## single Ta impurity atom in fluorosilicate glass (FSG) (SiOF) with 7% F, charge state +1, averaged over cells
r2SCAN results
remark: the glass is a bond-switching model
Bader charge of Ta at the start of migration: 2.50 e
net spin moment at the initial site of the migration path: 0.0 μ_B
shortest interatomic distance to Ta in the initial state of migration: 1.85 Å
E_strain of the glass (initial state of migration): 15.21 eV

## alpha-cristobalite SiO2 (101) surface carrying 4.9 × 10¹⁴ single silanols/cm², band of the bend of OH bonded to Si (mixed with the rock of CH3 bonded to N; the higher in wavenumber of 2 such; one mode per cell) at the reacting site after the step O-HfCl3* + MeNH2 → O-HfCl2(NHMe)* + HCl (earlier: HfCl4 binds at O-H and loses Cl as HCl), 1.6 nm² surface cell
r2SCAN+rVV10 results
remark: such values missed their lab check in r2SCAN+rVV10; the product may have lower forms
harmonic frequency: 1145 cm-1

## ZrSiO4 (zirconium silicate) (I4_1/amd), Re_Zr center
r2SCAN with HSE06 band edges results
remark: spin-orbit coupling matters here, and is left out; less sure for a partly filled d or f shell; the host's gap may be too narrow
ε(3+/2+) − Ev: 1.06 eV
Ec − ε(3+/2+): 5.39 eV
ε(2+/+) − Ev: 2.13 eV
Ec − ε(2+/+): 4.32 eV
ε(+/0) − Ev: 3.16 eV
Ec − ε(+/0): 3.29 eV

## O on N's site with added H near the interface of Si3N4 on the polar faces of Al0.25Ga0.75N, 4.1 Å into the Al0.25Ga0.75N from interface 1, the metal face, (0001), of Al0.25Ga0.75N against Si3N4
HISS results
remark: one site in one model; a metastable level in HSE06; the passivant doesn't stay bonded at the defect; the same calculation in HSE06 missed its lab check
defect transition level (+1/0) above EV of Al0.25Ga0.75N: 1.71 eV

## a-InZnO (In:Zn = 1:2), In atom (bonded to 5 O; 3.77 Å from the defect) at an O vacancy holding one H (charge -1; as H on metal; the missing O was bonded to 4 Zn; nearest metals Zn at 1.8 Å, Zn at 1.8 Å, Zn at 2.0 Å, Zn at 2.1 Å and Zn at 2.9 Å)
LAK on r2SCAN geometries results
remark: such values missed their lab check, which had only other elements; a learned potential made the glass; it may ionize in a larger cell; metals trap two of the electrons, and in HSE06 such forms are almost never as stable as charge +1
QCC C_Q for In-115: 192 MHz

## amorphous 1:4:1 indium-gallium-zinc oxide, O atom (neighbours Ga at 1.90 Å (which has 4 O), Ga at 1.91 Å (3 O), In at 2.08 Å (4 O); 2.65 Å from the defect) at an O vacancy holding one H (charge 0; as H on metal; the missing O was bonded to 3 Ga; nearest metals Ga at 1.8 Å, Ga at 2.1 Å, Ga at 2.3 Å, Zn at 2.8 Å and Ga at 3.1 Å)
r2SCAN results
remark: a learned potential made the glass; this form is never the stable one in HSE06
atomic s spin population ρs in the PAW sphere: 0.007 electrons
on-site p spin magnetisation within the PAW radius: 0.039 electrons

## a-GaZnO (Ga:Zn = 1:1), Zn atom (with a share of the trapped electrons; neighbours O at 1.92, 2.06 and 2.10 Å; nearest metal Zn at 2.40 Å; 2.42 Å from the defect) at an O vacancy holding one H (charge -1; as H on metal; the missing O was bonded to 2 Ga and 2 Zn; nearest metals Ga at 1.7 Å, Zn at 2.1 Å, Ga at 2.3 Å, Zn at 2.4 Å and Zn at 2.8 Å)
LAK on r2SCAN geometries results
remark: such values missed their lab check; a learned potential made the glass; it may ionize in a larger cell; metals trap two of the electrons
electric quadrupole interaction constant C_Q(⁶⁷Zn): -21.3 MHz
electric field gradient asymmetry parameter: 0.31

## GaN (gallium nitride), Mo_i center, charge state +4
r2SCAN results
Bader atomic charge at a single Ga site (distance to defect centre: 2.9 Å): 1.62 e
avg. Bader charge (2 Ga sites, 3.6 Å from defect center): 1.64 e
Bader atomic charge at a single N site (distance to defect centre: 3.6 Å): -1.59 e

## HfZrO4 (HZO) (Pc), Ga_Hf–Si_Hf pair, polar orthorhombic phase, Hf and Zr in alternate (001) planes, charge 0, spin 1/2, about C1 symmetry, nucleus: Si with 6 O at 1.74 to 1.91 Å, part of the defect, 1.74 Å from the atom with the most spin
HSE06 results
remark: a lower, rearranged state exists
local spin population from Voronoi analysis: -0.013 electrons
s contribution to the site's PAW-sphere spin magnetisation: -0.004 electrons
spin-up minus spin-down p occupation in the atom's PAW sphere: -0.008 electrons
d contribution to the site's PAW-sphere spin magnetisation: -0.002 electrons

## ferroelectric orthorhombic hafnium oxide, Mg_Hf–Ta_Hf pair, charge -2, spin 1/2, about C1 symmetry, nucleus: Hf with 7 O at 2.05 to 2.25 Å, 3.56 Å from the atom with the most spin
r2SCAN on HSE06 geometries results
remark: the electron may be partly the host's own
local spin population from Voronoi analysis: 0.004 electrons

## zinc-blende GaAs (F-43m), Ga on As's site next to N on As's site, charge 0, spin 1, about Cs symmetry, nucleus: Ga with 3 As at 2.46 to 2.47 Å and 1 Ga at 2.48 Å, 2.48 Å from the atom with the most spin
HSE06 results
remark: the ground state is unsure; the isotropic part lacks core polarization
smallest-magnitude principal value of the ⁶⁹Ga hyperfine tensor: 77.3 MHz
⁶⁹Ga A-tensor eigenvalue of intermediate magnitude: 79.2 MHz
⁶⁹Ga A-tensor eigenvalue of largest magnitude: 113 MHz

## Ag₁ on 1.5% biaxially strained (tensile) monolayer WSe2
rev-vdW-DF2 results
remark: the same calculation in r2SCAN+rVV10 missed its lab check on metal adatoms
adatom binding energy relative to the free atom (negative = bound): -0.597 eV